First-principles data

O vacancy in TiN(001)/m-HfO2(010)/TiN(001), 9.4 Å from the electrode's outer plane at interface 2, in the monoclinic HfO2, at a site bonded to 4 Hf, 9.4×10¹³ per cm²
functional: HSE
remark: one site in one model; not checked against measurements
ΔEf at the gate-electrode Fermi level, O2 molecules as reference: 6.51 eV
E(O in the electrode on an inner N site, that N displaced towards or into the interface) − E(O at this site): 6.88 eV
energy change on transferring O from this site to a pre-existing N vacancy in the gate metal (negative if favorable): 2.50 eV
ΔE for O transfer from this site to the nearest interface (negative = exothermic): 0.72 eV